Simulation summary

Calculations on SiTe$_{2}$(10-10) grown on tetragonal PbTiO$_{3}$(100) with r2SCAN+rVV10 yield a shortest distance across of 2.87 Å and an interface dipole of -0.51 eV. With r2SCAN+rVV10, we obtain for TaSi$_{2}$(10-10) grown on AgScSe$_{2}$(10-10) a shortest distance across of 2.43 Å and an interface dipole of -1.67 eV. With r2SCAN+rVV10, we obtain for Fm-3m Cu(110) on F-43m GaSb(110) a shortest distance across of 2.45 Å and an interface dipole of 0.25 eV. Calculations on I41/amd Mo2N(001) on Fm-3m BaO(100) with r2SCAN+rVV10 yield a shortest distance across of 2.12 Å and an interface dipole of 2.69 eV. With r2SCAN+rVV10, we obtain for monoclinic MoO$_{2}$(100) grown on trigonal GeO$_{2}$(10-10) a shortest distance across of 1.76 Å. Calculations on Tl(0001) grown on rhombohedral MoS$_{2}$(0001) with r2SCAN+rVV10 yield a shortest distance across of 3.14 Å and an interface dipole of -1.08 eV. With r2SCAN+rVV10, we obtain for Sb(0001) grown on PbS(111) a shortest distance across of 3.44 Å and an interface dipole of 0.34 eV. With r2SCAN+rVV10, we obtain for Lu(0001) grown on CaZn$_{2}$As$_{2}$(0001) a shortest distance across of 2.71 Å and an interface dipole of -0.79 eV. Calculations on NdZn(100) grown on Mg$_{2}$V$_{2}$O$_{7}$(001) with r2SCAN+rVV10 yield a shortest distance across of 2.23 Å and an interface dipole of -1.20 eV. With r2SCAN+rVV10, we obtain for NiSb$_{2}$(110) grown on PbZrO$_{3}$(100) a shortest distance across of 1.93 Å and an interface dipole of 0.66 eV. With r2SCAN+rVV10, we obtain for Fd-3m LiZn(111) on F-43m ZnS(110) a shortest distance across of 2.20 Å and an interface dipole of -1.68 eV. With r2SCAN+rVV10, we obtain for Ca(100) grown on Bi$_{2}$TeO$_{6}$(010) a shortest distance across of 2.13 Å and an interface dipole of -3.58 eV.